First-principles data

r2SCAN+rVV10 run on orthorhombic BaMgF4 (space group Cmc2_1) finished: heat of formation = -4.1 eV atom⁻¹
vdW-DF-cx run on trigonal TbAl2Ge2 (space group P-3m1) finished: heat of formation = -0.5 eV atom⁻¹
r2SCAN+rVV10 run on monoclinic Bi3TeSe6 (space group P2_1/m) finished: heat of formation = -0.3 eV atom⁻¹
DFT-HSE06 run on monoclinic Pb3(AsO4)2 (space group C2/c) finished: heat of formation = -1.3 eV atom⁻¹; vs experimental value: Pb3(AsO4)2 (phase not stated): formation enthalpy -1780.2 kJ/mol, or -1.4193 eV/atom (single crystal, 298.15 K)
DFT-r2SCAN run on monoclinic FeAs4 (space group P2_1/c) finished: heat of formation = -0.1 eV atom⁻¹
DFT-r2SCAN run on D022 NbPd3 (space group I4/mmm) finished: heat of formation = -0.4 eV atom⁻¹
DFT-r2SCAN run on Tm2Ni2Sn (space group P4/mbm) finished: heat of formation = -0.6 eV atom⁻¹
DFT-r2SCAN run on cubic TaMn3Ni12 (space group Im-3m) finished: heat of formation = -0.2 eV atom⁻¹
DFT-r2SCAN run on orthorhombic Cd2ZnS3 (space group Cmc2_1) finished: heat of formation = -0.9 eV atom⁻¹
r2SCAN+rVV10 run on monoclinic Ge4SiTe6 (space group Cc) finished: heat of formation = 0.1 eV atom⁻¹
DFT-r2SCAN run on hexagonal TiVSnC (space group P6_3mc) finished: heat of formation = -0.6 eV atom⁻¹
DFT-r2SCAN run on triclinic Mg2In6Sn (space group P-1) finished: heat of formation = 0.0 eV atom⁻¹